Calculated properties

1. L12 AlCu3, Vac_Cu^{0}, Cu-rich growth conditions: DFT-r2SCAN E_f 1.10 eV
2. BaSiB2Se6 (space group P1), neutral Ba vacancy, Ba-rich: DFT-r2SCAN E_f 7.10 eV
3. LaScCu2 (space group P4/mmm), neutral Cu vacancy, Cu-rich: DFT-r2SCAN E_f 0.97 eV
4. GaLaPd (space group Pnma, No. 62), Vac_La^{0}, La-rich growth conditions: DFT-r2SCAN E_f 2.64 eV
5. Lu2TiO5 (space group Pnma), neutral Lu vacancy, site 4c at 0.14 0.25 0.56, Lu-rich: DFT-r2SCAN E_f 13.95 eV
6. Ca4O5Zn (space group I4, No. 79), Vac_O^{0}, 2a site (0, 0, 0.04), O-rich conditions: DFT-r2SCAN E_f 5.68 eV
7. CaF6MgZn (space group P-31c, No. 163), Vac_Ca^{0}, Ca-rich growth conditions: DFT-r2SCAN E_f 14.48 eV
8. HfTiO4 (space group P-1), neutral Ti vacancy, Ti-rich: DFT-r2SCAN E_f 13.97 eV
9. orthorhombic perovskite gadolinium orthogallate, Vac_Ga^{0}, Ga-rich growth conditions: DFT-r2SCAN E_f 9.21 eV
10. Cr3Si (space group Pm-3n), neutral Cr vacancy, Cr-rich: DFT-r2SCAN E_f 1.91 eV
11. CaZrGeO5 (space group P-1), neutral Ge vacancy, Ge-rich: DFT-r2SCAN E_f 9.39 eV
12. TiW3 (space group P4/mmm), neutral W vacancy, site 2e at 0 0.5 0.5, W-rich: DFT-r2SCAN E_f 3.29 eV
13. Al8As7Sb (space group F-43m, No. 216), Vac_As^{0}, at (0.5, 0.25, 0.25), Wyckoff 24g, in the As-rich regime: DFT-r2SCAN E_f 4.20 eV
14. SrTiO3 (space group Imma), neutral Ti vacancy, Ti-rich: DFT-r2SCAN E_f 14.22 eV
15. AgCrS4Ti (space group I212121, No. 24), Vac_Cr^{0}, Cr-rich growth conditions: DFT-r2SCAN E_f 4.32 eV
16. thortveitite-type indium germanate (space group C2/m, No. 12), Vac_O^{0}, O-rich chemical potential, lattice site 2c, frac. coords. [0, 0, 0.5]: DFT-r2SCAN E_f 3.11 eV
17. In4NiPr (space group Cmcm, No. 63), Vac_Pr^{0}, Pr-rich growth conditions: DFT-r2SCAN E_f 2.76 eV
18. Cl4SSm2 (space group C2/c, No. 15), Vac_S^{0}, S-rich growth conditions: DFT-r2SCAN E_f 4.60 eV
19. LaNiSi2 (space group Cmcm, No. 63), Vac_La^{0}, La-rich growth conditions: DFT-r2SCAN E_f 4.92 eV
20. Mg4SSe2Te (space group P-4m2, No. 115), Vac_S^{0}, S-rich growth conditions: r²SCAN+rVV10 E_f 4.85 eV
21. Al4TiO8 (space group C2/m), neutral Ti vacancy, Ti-rich: DFT-r2SCAN E_f 15.88 eV
22. Y4IrIn (space group F-43m), neutral Ir vacancy, Ir-rich: DFT-r2SCAN E_f 2.74 eV
23. Zr3TiO8 (space group I-42m), neutral O vacancy, site 8i at 0.22 0.22 0.41, O-rich: DFT-r2SCAN E_f 5.91 eV
24. AgP2S6V (space group P2/c, No. 13), Va_S^{0}, at (0.28, 0.1, 0.99), Wyckoff 4g, in the S-rich regime: r²SCAN+rVV10 E_f 0.80 eV